DFT results

r²SCAN run on (201)-oriented orthorhombic Sc4Sb3Se surface [Cmmm, #65] finished: WF = 3.83 eV
r²SCAN run on (170)-oriented orthorhombic TbMgNi surface [Cmcm, #63], NM calculation finished: WF = 3.31 eV